Simulation summary

We ran RPBE on a Si-centred dangling bond with mixed Si₂Ge back-bonding near SiO₂ on Si-strained Si₀.₅Ge₀.₅(001) (0.8 Å into the Si0.5Ge0.5 from interface 2, total charge 0, reaction: Si-H + HF → Si-F + H2) (remark: one path at one site in one model; not checked against measurements) and found that its energy of the transition state with respect to a lone neutral passivated site and a free HF molecule is 1.78 eV, its final-state energy relative to the isolated neutral passivated site and gas-phase HF is 0.22 eV and its reaction energy from isolated reactants to isolated products is -0.67 eV.